Simulation summary

compound; system; theory; remark; adsorption energy of the intact molecule, negative when bound [eV]
a-Si₃N₄ with 4.3 NH₂/nm² and 4.3 NH/nm²; FC6H4NH2 adsorbed, supercell area of 1.16 nm²; ωB97M-V//r2SCAN+rVV10; "not checked against measurements; one patch of a glass that a learned potential made; the reference surface relaxed to a lower form; the slab has a lower form"; -0.91
dried amorphous SiO2, with strained, exposed Si and 1.4 free OH per nm²; BCl3 adsorbed, 1.45 nm² cell; optB88-vdW//r2SCAN+rVV10; "not checked against measurements; one patch of a glass that a learned potential made; the slab has a lower form"; -0.60
amorphous HfO₂ surface bearing 6.7 OH groups per nm²; "tricarbonyl(trimethylenemethane)ruthenium adsorbed on a full inhibitor layer of acetic acid (bound by AcOH + OH* → C2H3O2* + H2O; 6.7 per nm²), less one molecule per cell,, supercell area of 1.19 nm²"; rev-vdW-DF2//r2SCAN+rVV10; "not checked against measurements; one patch of a glass that a learned potential made"; -0.47
bare Ru(0001) slab; "RuO4 adsorbed on a full inhibitor layer of ethanol (bound by EtOH → C2H5O* + ½ H2; 5.7 per nm²), less one molecule per cell,, supercell area of 1.57 nm²"; optB88-vdW//r2SCAN+rVV10; "not checked against measurements; the adsorbed precursor is ionized, so this holds only at about one per cell"; -1.12
bare Cu(111) slab; "(diisopropylamino)silane adsorbed on a full inhibitor layer of butanethiol (bound by BuSH → C4H9S* + ½ H2; 6.1 per nm²), supercell area of 1.48 nm²"; rev-vdW-DF2//r2SCAN+rVV10; not checked against measurements; -0.35
bare TiN(100) slab; "MoF6 adsorbed on a full inhibitor layer of 3-hexyne (bound by hexyne → C6H9* + ½ H2; 2.8 per nm²), supercell area of 1.78 nm²"; optB88-vdW//r2SCAN+rVV10; "not checked against measurements; its electronic state is in doubt"; -3.24
bare W(110) slab; "WCl5 adsorbed on a full inhibitor layer of acetylacetone (enol) (bound by Hacac → C5H7O2* + ½ H2; 2.7 per nm²), supercell area of 1.48 nm²"; r2SCAN+rVV10; "not checked against measurements; the adsorbed precursor is ionized, so this holds only at about one per cell"; -1.08
bare Mo(110); "MoOCl4 adsorbed on a full inhibitor layer of acetylacetone (enol) (bound by Hacac → C5H7O2* + ½ H2; 3.3 per nm²), 1.54 nm² cell"; r2SCAN+rVV10; "not checked against measurements; the adsorbed precursor is ionized, so this holds only at about one per cell"; -2.11